{"formula": "amorphous InGaZnO4 surface bearing 6.9 OH groups per nm²", "case": "MoO2Cl2 adsorbed, 1.16 nm² cell", "xc": "transition-state theory on r2SCAN+rVV10", "remark": "not checked against measurements; one patch of a glass that a learned potential made; the adsorbed molecule has a nearly broken bond; the slab has a lower form", "Arrhenius activation energy of molecular desorption (250 °C) [eV]": 1.99, "log10 of the prefactor of molecular desorption in s⁻¹ (250 °C)": 19.3, "log10 of the rate constant of molecular desorption in s⁻¹ (150 °C)": -4.4, "log10 of the rate constant of molecular desorption in s⁻¹ (250 °C)": 0.2, "log10 of the rate constant of molecular desorption in s⁻¹ (350 °C)": 3.2, "log10 of the rate constant of molecular desorption in s⁻¹ (450 °C)": 5.4}